DFT results

## Zn<sub>2</sub>SnO<sub>4</sub> (P<sub>4122</sub>) doped with 3.1×10^21 cm^-3 Ga on Zn sites (12.5% substitution), periodic neutral doping, 6 O neighbour shell, cell fixed at the r2SCAN lattice of the undoped host, site symmetry 2
DFT-r2SCAN results
remark: the same calculation in HSE06 missed its lab check; another form is close in energy, and other methods may prefer it
change from spin-orbit coupling in the optical effective mass (undoped host with as many electrons in rigid bands): 0.0 %

## gaseous NbCl4(OtBu), name: (tert-butoxo)tetrachloroniobium
PBE0-D3(BJ)//ωB97X-D3(BJ) results
remark: not checked against measurements; the ion is at best metastable
adiabatic ionization energy: 9.27 eV